First-principles data

At the transition-state theory on HSE06-D3(BJ)//r2SCAN+rVV10 level, the reaction O-H* + InMe3 → O-InMe2* + CH4 (first ligand exchange) on α-quartz SiO2(0001) with 9.7 geminal silanols per nm² (1.44 nm² cell) (remark: r2SCAN+rVV10 missed its lab check on barriers) shows a log k (base 10, s⁻¹) referenced to the adsorbed state, T = 300 °C of 8.0 and a log k (base 10, s⁻¹) referenced to the adsorbed state, T = 400 °C of 8.6.